Calculated properties

## tetragonal rutile SnO2, substitutional titanium on the tin site, charge 0, atom: Sn with 6 O at 2.05 to 2.09 Å, 3.2 Å from the defect
HSE06 ΔSCF on r2SCAN geometries results
remark: such values missed their lab check, which had only other elements
core-level Sn 3d binding-energy shift (relative to the perfect crystal): 0.04 eV